DFT (r2SCAN) run on YAsO₃ [No. 160] (remark: doubtful) finished: c-axis κ_lat at 300 K = 6.509 W/m-K
hybrid DFT (HSE06) run on Ag₃TeO₄F [No. 215] finished: calculated energy gap = 1.48 eV
vdW-DF run on Na2CaSnBr6 [R3] (remark: doubtful) finished: hole effective mass (harmonic mean over directions) = 2.610 m₀
DFT (r2SCAN) run on NbCuNi6 [Cmmm] (remark: without LO-TO splitting) finished: top zone-centre optical mode = 275 cm-1
DFT (PBEsol) run on AlAgZn [No. 187], on the lattice of MgAgZn (remark: without LO-TO splitting) finished: top zone-centre optical mode = 181 cm-1
DFT (PBEsol) run on ordered Cs₀.₅K₀.₅GaPb [No. 99] finished: formation energy from the elements = -0.15 eV/atom
DFT (PBEsol) run on ordered Rb₀.₅Li₀.₅I [No. 63] finished: electron effective mass = 0.32 m₀
hybrid DFT (HSE06) run on ordered Cs₀.₅Rb₀.₅VN₂ [No. 216], -2% uniaxial strain along [110] finished: mass density = 4.506 g/cm3, ⟨d_NN⟩ = 2.175 angstrom, shortest center-to-vertex distance in the Cs coordination polyhedron = 3.374 angstrom, distance from cesium to the furthest atom in its first coordination sphere = 3.585 angstrom, average Poisson strain = 0.643 %
r²SCAN+rVV10 run on GeAs4STe6 [P-3m1] finished: average volume per atom = 26.8 Å^3/atom
LAK run on KGeO₆I [No. 149] finished: formation energy from the elements = -1.28 eV/atom
DFT (PBEsol) run on In3PAsSb [Imm2] finished: G_Hill = 25.04 GPa, E_VRH = 65.01 GPa, Poisson's ratio (Voigt–Reuss–Hill average) = 0.298, estimated Vickers hardness (empirical correlation) = 3.782 GPa, longitudinal sound speed in the polycrystalline material = 4.008 km s⁻¹, transverse acoustic velocity v_T in polycrystalline form = 2.150 km s⁻¹
TASK run on Zn2AsBr [P-4m2] finished: calculated energy gap = 2.60 eV